First-principles data

| Formula | Case | Functional | Remark | Result |
|---|---|---|---|---|
| reconstructed clean monoclinic HfO2(001) in which each replaced O then gave way to 2 Br, at 0.9 per nm² | recoil ejection of HfBr from the surface, collective kick of the HfBr unit (shared ligands in) along the surface normal, outward, 5 Hf–O and 2 Br–Hf bonds to the surface, Hf at −1.92 Å relative to the highest atom, 1.06 nm² cell, 0 K | RPBE on r2SCAN geometries | not checked against measurements | frozen-fragment dissociation energy for loss of neutral HfBr 19.01 eV |
| OH-bearing amorphous InGaZnO4, rearranged | recoil ejection of Zn from the surface, Zn knocked outward at 0° to the surface normal, starting 1.66 Å below the highest atom, 4 Zn-O bonds to the substrate, 1.16 nm² supercell at 0 K | r2SCAN+rVV10 on r2SCAN geometries | not checked against measurements; a learned potential made the glass | energy cost of removing a neutral zinc atom with all atomic positions fixed 8.55 eV |